r²SCAN+U shifted to the HSE06 gap predicts that Mn2VO4 (space group P1) has a computed offset of the absorption onset above the band gap of 0.05 eV, an optical absorption edge at 10 μm⁻¹ (direct transitions only) of 1.65 eV, a linear absorption coefficient (direct transitions, 589 nm) of 25 per μm and a maximum theoretical PV efficiency for a 0.5-micrometer-thick absorber (direct absorption only) of 31.8 %.
r²SCAN gives CsNiNp2S4 (space group Cmcm) a 5p-projected electron count per Cs site in the occupied bands of 6.0, an EF-referenced center of mass of the occupied Cs 5p partial DOS of -9.09 eV, a 3d-projected electron count per Ni site in the occupied bands of 8.8, an EF-referenced center of mass of the occupied Ni 3d partial DOS of -1.72 eV, a 6d-projected electron count per Np site in the occupied bands of 2.1 and a 5f-projected electron count per Np site in the occupied bands of 4.2.